Calculated properties

Q: What does r²SCAN+rVV10 give for a tetragonal P4mm PbTiO3(001) slab between two TiN(001) contacts held at the same potential (17 cation planes thick, ending in PbO, rock-salt TiN strained to fit the film, abrupt single-domain model, at the interface that the polarization points away from) (remark: not checked against measurements; the electrode is strained by up to 8.1%)?
A: The areal density of contacts from the film's O to the electrode's Ti is 6.6 per nm², the shortest length of contacts from the film's O to the electrode's Ti is 1.77 Å, the mean length of contacts from the film's O to the electrode's Ti is 1.77 Å, the areal density of contacts from the film's Pb to the electrode's Ti is 33.2 per nm², the shortest length of contacts from the film's Pb to the electrode's Ti is 3.31 Å and the mean length of contacts from the film's Pb to the electrode's Ti is 3.58 Å.

Task: estimate the r²SCAN+rVV10 result for the short-circuited TiN(111)/Pca2_1-Hf0.5Zr0.5O2(001)/TiN(111) heterostructure with each electrode terminated by its Ti plane (8 cation planes thick, ordered alloy, rock-salt TiN strained to fit the film, abrupt single-domain model, polarization counted from cubic fluorite, with 1/2 N added for each outermost cation at its top interface, polarized toward the top interface, at the interface that the polarization points toward) (remark: not checked against measurements; the film reconstructed here).
Answer: areal density of contacts from the film's O to the electrode's Ti 22.7 per nm², shortest length of contacts from the film's O to the electrode's Ti 2.03 Å, mean length of contacts from the film's O to the electrode's Ti 2.17 Å, areal density of contacts from the film's N to the electrode's Ti 11.4 per nm², shortest length of contacts from the film's N to the electrode's Ti 2.06 Å and mean length of contacts from the film's N to the electrode's Ti 2.15 Å

Q: What does r²SCAN+rVV10 give for a shorted capacitor of tetragonal (P4mm) BaTiO3 (001) between TiC(001) electrodes (16 cation planes thick, ending in TiO2 below and BaO above, rock-salt TiC strained to fit the film, abrupt single-domain model, polarized away from the top interface, at the interface that the polarization points away from) (remark: not checked against measurements; the electrode is strained by up to 8.2%)?
A: The areal density of contacts from the film's O to the electrode's Ti is 6.4 per nm², the shortest length of contacts from the film's O to the electrode's Ti is 1.90 Å, the mean length of contacts from the film's O to the electrode's Ti is 1.90 Å, the areal density of contacts from the film's Ba to the electrode's Ti is 31.8 per nm², the shortest length of contacts from the film's Ba to the electrode's Ti is 3.24 Å and the mean length of contacts from the film's Ba to the electrode's Ti is 3.49 Å.

Q: What does r²SCAN+rVV10 give for the short-circuited TiN(111)/Pca2_1-HfO2(001)/TiN(111) heterostructure with each electrode terminated by its Ti plane (4 cation planes thick, rock-salt TiN strained to fit the film, abrupt single-domain model, polarization counted from cubic fluorite, at the interface that the polarization points toward) (remark: not checked against measurements)?
A: The areal density of contacts from the film's O to the electrode's Ti is 12.7 per nm², the shortest length of contacts from the film's O to the electrode's Ti is 1.98 Å, the mean length of contacts from the film's O to the electrode's Ti is 2.12 Å, the areal density of contacts from the film's Hf to the electrode's Ti is 28.0 per nm², the shortest length of contacts from the film's Hf to the electrode's Ti is 2.85 Å and the mean length of contacts from the film's Hf to the electrode's Ti is 3.30 Å.

Q: What does r²SCAN+rVV10 give for a tetragonal P4mm KNbO3(001) slab between two TiN(001) contacts held at the same potential (17 cation planes thick, ending in NbO2, rock-salt TiN strained to fit the film, abrupt single-domain model, at the interface that the polarization points away from) (remark: not checked against measurements; the electrode is strained by up to 6.0%)?
A: The areal density of contacts from the film's O to the electrode's Ti is 12.7 per nm², the shortest length of contacts from the film's O to the electrode's Ti is 2.11 Å, the mean length of contacts from the film's O to the electrode's Ti is 2.11 Å, the areal density of contacts from the film's Nb to the electrode's N is 6.3 per nm², the shortest length of contacts from the film's Nb to the electrode's N is 2.27 Å and the mean length of contacts from the film's Nb to the electrode's N is 2.27 Å.

Q: What does r²SCAN+rVV10 give for a shorted capacitor of polar (Pca21) Hf0.5Zr0.5O2 (001) between Ti-ended TiB2(0001) electrodes (8 cation planes thick, ordered alloy, AlB2-type TiB2 strained to fit the film, abrupt single-domain model, polarization counted from cubic fluorite, at the interface that the polarization points away from) (remark: not checked against measurements)?
A: The areal density of contacts from the film's O to the electrode's Ti is 22.7 per nm², the shortest length of contacts from the film's O to the electrode's Ti is 2.05 Å, the mean length of contacts from the film's O to the electrode's Ti is 2.16 Å, the areal density of contacts from the film's Zr to the electrode's Ti is 13.9 per nm², the shortest length of contacts from the film's Zr to the electrode's Ti is 2.99 Å and the mean length of contacts from the film's Zr to the electrode's Ti is 3.48 Å.